Simulation summary

Co2Fe5Ni5 (C2/m, No. 12) was studied in EAM (force field) (remark: doubtful: it relaxed to a cell whose proportions differ from the given one's by over 8%), where its volume equals 11 Å³/atom.
TaPd (P4/nmm, No. 129) (biaxial ε∥ = +3%, (001) plane) was studied in PET-MAD-S 1.6 (machine-learned potential), where its energy relative to the unstrained cell equals 20.74 meV/atom and its mean in-plane stress, positive in tension equals 6.295 GPa.
RbLiTeBr4Cl2 (C2) (on the lattice of CsLiTeBr4Cl2) was studied in PBEsol (remark: doubtful), where its hole mass (harmonic mean over directions) equals 6.608 m_e.
Within TM, Ta2NbWSe8 (Pmm2, No. 25) (remark: doubtful: it includes the strain energy of another functional's geometry) is found to have an energy of formation of -0.8 eV/atom.